DFT results

With PBEsol on HSE06 geometries, we obtain for the (Ga(Si) + Si(C)) complex in 4H-silicon carbide (4H polytype, charge 0, spin 1/2, on the hexagonal site of Si and the quasi-cubic site of C, about Cs symmetry, nucleus: C with 4 Si at 1.87 to 1.90 Å, 3.11 Å from the atom with the most spin, mean of 2 alike) (remark: a mean over unlike nuclei or directions) a carbon-13 contact hyperfine coupling of 7.08 MHz, an anisotropic ¹³C HFC A_aniso (A∥ = A_iso + 2A_aniso) of 5.34 MHz and a Voronoi atomic spin population ρ of 0.050 electrons.